* As3ScSe6 [P-6]: r2SCAN+rVV10 energy of formation -0.51 eV/atom
* Fe6TaZr2 [P-3m1]: r2SCAN energy of formation -0.15 eV/atom
* MnORu2Ti3 [Fd-3m]: r2SCAN energy of formation -1.09 eV/atom
* Fe3GaO6 [P-1]: r2SCAN+U energy of formation -1.79 eV/atom
* MgN2Si [R-3m]: r2SCAN energy of formation -1.08 eV/atom
* P6Si7Zn3 [I-43m]: LAK energy of formation -0.32 eV/atom
* Sb4Si [P2_1/m]: r2SCAN+rVV10 energy of formation 0.03 eV/atom
* CuO3Ta [R-3c]: r2SCAN+U energy of formation -2.36 eV/atom
* cubic IrNiO6Sr2: r2SCAN+U energy of formation -2.00 eV/atom
* Ba2Cu2Se3 [C2]: r2SCAN energy of formation -1.39 eV/atom
* AlCu2FeSe4 [I-42m]: r2SCAN energy of formation -0.54 eV/atom
* F4Rh3 [Pm-3n]: r2SCAN energy of formation -0.95 eV/atom